{"formula": "YInSc2N4", "sg": "Pmm2", "xc": "WC", "hole mass (harmonic mean over directions) [m_e]": 0.425}